We ran r2SCAN-D4//PBE0-D3(BJ) on the gas-phase reaction Ir(EtCp)(CO)2 → Ir(CO)2 + EtCp (remark: not checked against measurements; spin-orbit coupling is treated only roughly) and found that its BDE at 298 K is 381.3 kJ/mol. When CCOH(a) → CCO(a) + H(a) on the Ru(10-15) facet is calculated with harmonic transition-state theory on r2SCAN+rVV10//rev-vdW-DF2 (remark: the same calculation in rev-vdW-DF2 missed its lab check on barriers), the base-10 logarithm of the forward reaction rate constant in s⁻¹ at 200 °C is 2.2, the base-10 logarithm of the forward reaction rate constant in s⁻¹ at 300 °C is 4.1, the base-10 logarithm of the forward reaction rate constant in s⁻¹ at 400 °C is 5.4 and the base-10 logarithm of the per-site reverse rate constant in s⁻¹ at 300 °C and unit coverages is -1.1. We ran transition-state theory on RPBE with r2SCAN+rVV10's prefactor on the Mo monomer on Cu(100) with a quarter of the first-layer atoms replaced by Ir (remark: not checked against measurements; the adatom is metastable, as it's lower once it enters or rearranges the surface; functionals disagree on its spin; the added element's arrangement is assumed) and found that its single-path hopping rate in the most favorable direction at 25 °C is 0.00051 s⁻¹, its single-path hopping rate in the most favorable direction at 100 °C is 0.99 s⁻¹, its single-path hopping rate in the most favorable direction at 250 °C is 5500 s⁻¹ and its single-path hopping rate in the most favorable direction at 400 °C is 660000 s⁻¹. When a bilayer of α-In2Se3 (fourfold side down) on α-In2Se3 (fourfold side up) in AcBbA AbBcA stacking (at +4% biaxial strain, sites lettered from the bottom, anions in capitals) is calculated with HSE06-D3(BJ) on r2SCAN+rVV10 geometries (remark: not checked against measurements; sensitive to the layer spacing, which this method didn't relax), the relative stacking energy ΔE (reference: AcBbA BcCaB) is 175.47 meV per unit cell. We ran PBE0-D3(BJ)/SMD//B3LYP-D4 on the aqueous cleavage of the Si-O bond of SiF3-OGe(OH)3 (a cluster model of SiGe's oxide) by water (helped by H3PO4) (3 further explicit waters, etchant at 1 mol/L, associative path) (remark: this method missed its lab check; in ωB97M-V/SMD it lies below a neighboring minimum, so is no barrier from that side) and found that its G_rel (TS5, H transfer, 25 °C, zero at separated reactants) is 24.3 kJ/mol and its free energy of the sixth transition state (Si-O bond breaking) relative to the isolated reactants at 25 °C is 25.5 kJ/mol. We ran LDA on polar orthorhombic (Pca21) HfO2 with Ce on 6.25% of the cation sites, with the dopants filling adjacent cation planes in turn, normal to the polar phase's b axis (stress-free, Hf30Ce2O64 cell, uniform polarization reversal through the tetragonal structure) (remark: not checked against measurements) and found that its ferroelectric switching barrier is 65.5 meV per formula unit, its ΔE between final and initial polarization states, E_final − E_initial, with dopants kept on their original sites is -0.1 meV per formula unit and its Psp (half the switching charge along c) is 54.4 μC cm⁻². When the band of the C-H stretch of CH bonded to three C (4 modes per cell) at the reacting site before the step C-H* + SiMe3(NMe2) → C-SiMe3* + HNMe2 on diamond (111) face with all top-layer carbon atoms singly terminated by hydrogen (0.9 nm² cell) is calculated with PBEsol, the mean bond length ⟨r⟩ of the stretching bonds is 1.116 Å. When a Cl atom (in Cl2MoO; bonded to Mo) of the adsorbed product of the step MoO2Cl2 → MoOCl2* + O* on bare Al(111) surface (coverage 0.91 per nm²) is calculated with PBEsol ΔSCF on r2SCAN+rVV10 geometries (remark: not checked against measurements; the product may have lower forms), the Cl 2p3/2 binding energy shift relative to Cl bonded to Mo in gas-phase MoO2Cl2 (work function of the adsorbate-free surface added) is -4.32 eV.